DFT results

Compound & Functional & Remark & Result \\
\hline
bare In$_{0.5}$Ga$_{0.5}$As(110) surface & r2SCAN on r2SCAN+rVV10 geometries & the alloy is an ordered stand-in & ε$_{∞}$,zz at the centre of a thin slab (z along the slab normal) 12.1 \\
amorphous In-Zn oxide (In:Zn = 1:1) & DD-PBE0 & a learned potential made the glass & high-frequency relative permittivity (ε$_{∞}$) 4.03 \\
chlorinated α-Al2O3(0001), with 5.1 terminal Cl and 5.1 bridging OH per nm² & r2SCAN on r2SCAN+rVV10 geometries & - & ε$_{∞}$,zz at the centre of a thin slab (z along the slab normal) 3.1 \\
amorphous In-W oxide (In:W = 14:1) & DD-PBE0 & a learned potential made the glass; not checked against measurements & high-frequency relative permittivity (ε$_{∞}$) 4.17 \\
amorphous In-Ga-Zn-O (In:Ga:Zn = 2:1:1) & DD-PBE0 & a learned potential made the glass & high-frequency relative permittivity (ε$_{∞}$) 3.75 \\
amorphous Ga2O3 & DD-PBE0 & a learned potential made the glass & high-frequency relative permittivity (ε$_{∞}$) 3.26 \\
hydroxylated monoclinic ZrO2(001), with 7.5 bridging OH per nm² & r2SCAN on r2SCAN+rVV10 geometries & - & ε$_{∞}$,zz at the centre of a thin slab (z along the slab normal) 4.6 \\